| formula | symmetry | system | theory | remark | result |
|---|---|---|---|---|---|
| Y2NiSb2 | I-42d | elements: metals | r2SCAN+rVV10 | another defect is cheaper | minimum swap energy ΔE_swap over pairs of unlike atoms 6.87 eV |
| Li4(BH4)(NH2)3 | I2_13 | - | DFT-HSE06 | - | formation energy per atom -0.48 eV/atom |
| NaY11Zr3TcO24 | P1 | - | DFT-r2SCAN | the magnetic order is undecided | net spin moment 0.03 μB per atom |
| Na5Bi4S9 | I4/mmm | - | r2SCAN+rVV10 | - | net spin moment 0.00 μB per atom |